compound, symmetry, system, functional, result
Hf-Ta-Nb compound HfTa2Nb5, Cmmm, -, r²SCAN, mass per unit volume 11.28 g/cm^3; formation energy ΔE_cp relative to the most competing phases 45 meV atom⁻¹; energy of cohesion 6.76 eV/atom; D(E_F) 1.35 per eV per atom
mercury zinc tin telluride (HgZnSnTe4), P-421m, "temperature: 600, bands: hse06, carriers: electrons, doping: 19", phonons at Γ and the response to a field (r2SCAN+rVV10), static dielectric constant used in AMSET 14.7; polar phonon effective energy ħω_eff 12 meV
AlBe4PSe4, Cmc21, (1 0 0) facet, r²SCAN, specific surface energy 0.42 J m⁻²
Sn2CuLiTeSe2, R3m, -, HSE, theoretical E_g 0.65 eV
Al3SbTe3, Pmm2, -, HSE, theoretical E_g^dir 1.58 eV
zinc gold aluminum telluride (Zn2AuAlTe4), I-42m, (1 0 2) facet, r2SCAN+rVV10, specific surface energy 0.39 J m⁻²
calcium indium oxide (Ca3InO), Pm-3m, (1 1 0) facet, r²SCAN, workfunction 2.48 eV
TiZr6N6H2, R3m, -, r²SCAN, rigidity modulus 135 GPa; E 341 GPa
Al2Si5C5N2, R3m, -, HSE, theoretical E_g 1.52 eV
TlSbO3, P6322, -, r2SCAN+rVV10, K_0 44 GPa
mercury tin selenide (HgSnSe2), P3m1, -, r2SCAN+rVV10, formation energy from the elements -0.31 eV/atom
scandium titanium nitride (Sc3TiN3), Cm, spin-orbit: if heavy, r2SCAN with the coupling to phonons, "γ (r2SCAN, with SOC correction if any) 9.80 mJ/(mol K²)"